At the LAK ΔSCF on r2SCAN geometries level, an O atom (of a hydroxyl; neighbours Ga at 1.90 Å (which has 4 O), Ga at 1.93 Å (5 O); H at 0.997 Å; 1.0 Å from the defect) at an O vacancy holding two H (charge +2; as one H on metal and a hydroxyl; the missing O was bonded to 1 In and 3 Ga; nearest metals Ga at 1.9 Å, Ga at 2.2 Å, Ga at 2.3 Å, In at 2.5 Å and Ga at 3.6 Å) in amorphous indium gallium oxide with an atomic In:Ga ratio of 1:5 (remark: a learned potential made the glass; without the cell's charged background, about 0.2 eV higher per unit of positive charge) shows an EB(O 1s) − ⟨EB(O 1s, defect-free film)⟩ of 2.08 eV. According to PBEsol ΔSCF on r2SCAN+rVV10 geometries, a C atom (in C8H13Pt; bonded to H, 2 C and Pt; one of 4 alike) of reacted Pt(MeCp)Me3 (split into C8H13Pt (on Si) and CH3 (on Si)) on clean NiSi(010) surface (indexed in Pnma with b as the shortest axis) (coverage 0.89 per nm²) (remark: not checked against measurements; the thin slab distorts; the surface is metastable, as it has a lower form; other products may be lower; the hole is probably overscreened in this small cell; a charge-transfer final state, so the main line may lie higher) has a core-level C 1s binding-energy shift (relative to C bonded to H, 2 C and Pt in gaseous Pt(MeCp)Me3, 1.43, 1.43 and 2.33 Å from its heavy neighbours, after adding the adsorbate-free surface's work function) of -0.63 eV. At the LAK on r2SCAN geometries level, heavily Ge-doped GaN (P6₃mc) at a doping level of 6.1×10²⁰ cm⁻³ (1.39% of Ga replaced) (periodic array of neutral dopants, at the undoped r2SCAN lattice, no spin-orbit coupling) (remark: the same calculation in HSE06 missed its lab check) shows a calculated shift in bandgap energy from the undoped to the doped crystal (host-like band edges) of -0.034 eV. According to rev-vdW-DF2, HCl* on Al/Rh-terminated RhAl(110) (remark: this method missed its lab check; some starts fell apart, so it may be short-lived) has an E_ads (negative if bound) of -0.25 eV. According to transition-state theory on rev-vdW-DF2//r2SCAN+rVV10, MoCl5 adsorbed on a full inhibitor layer of (dimethylamino)trimethylsilane (bound by SiMe3(NMe2) + H* → SiC3H9* + C2H7N; 3.4 per nm²), less one molecule per cell, on amorphous TiO2 with 4.1 OH per nm² (1.46 nm² cell) (remark: not checked against measurements; one patch of a glass that a learned potential made; with estimated vibrations) has a base-10 logarithm of the rate constant for desorption of the intact molecule in s⁻¹ at 250 °C of 12.2. According to ωB97M-V//ωB97X-D3(BJ), the gas-phase dissociation Rh(EtCp)(C2H4) → Rh(EtCp) + C2H4 (remark: not checked against measurements) has a bond dissociation energy at 0 K of 1.76 eV. At the ωB97M-V//ωB97X-D3(BJ) level, Br loss from TeOBr⁺ to give TeO⁺ in the gas phase (remark: not checked against measurements) shows a 0 K dissociation energy of 2.22 eV. According to r2SCAN, interstitial H in amorphous In-Zn oxide (In:Zn = 1:3) (charge -1, as a hydroxyl whose O is bonded to Zn at 1.97 Å, Zn at 2.00 Å, Zn at 2.02 Å, with the next O 1.59 Å from H) (remark: a learned potential made the glass; this method's wavenumbers just missed their lab check) has a harmonic vibrational frequency of the O-H stretch of 2946 cm⁻¹, an O–H bond length of 1.000 Å and a Bader charge of the hydrogen atom of 0.61 e. At the HSE06 level, a zinc-for-lanthanum substitution in hexagonal La2O3 (net spin 0 μB at charge -1 and 1 μB at charge -2) (remark: one charge is never the lowest (negative U)) shows a mass-weighted lattice relaxation ΔQ between the -1 and -2 charge states of 6.55 amu^½ Å and a largest single-atom relaxation between charge states -1 and -2 of 0.70 Å. According to B2GP-PLYP-D3(BJ)//ωB97X-D3(BJ), the gas-phase dissociative electron attachment e⁻ + BHMe2 → BMe2⁻ + H (remark: not checked against measurements) has a thermochemical threshold at 0 K of 4.39 eV. At the HSE06 on r2SCAN geometries level, an O atom (bonded to 2 Ga and 1 Zn at 1.81 to 2.00 Å) in amorphous InGaZnO_x (In/Ga/Zn molar ratio 1/4/1) (defect-free, quenched sample 2) (remark: such values missed their lab check; a learned potential made the glass) shows an oxygen-17 quadrupolar coupling C_Q of 4.88 MHz. According to r2SCAN-D4//ωB97X-D3(BJ), gaseous Ge(O)H (name: hydridooxogermanium) (remark: not checked against measurements) has a vertical ionization energy of 9.89 eV, an ionization energy (adiabatic, cation rearranged) of 5.92 eV, an electron affinity (vertical) of 1.83 eV, an EA_adiab of 2.02 eV and a vertical detachment energy of the anion of 2.06 eV.